When ZnSeO₃ [Pnma] is calculated with r2SCAN+rVV10, the shear modulus of elasticity is 50 GPa and the Young's modulus of elasticity is 131 GPa.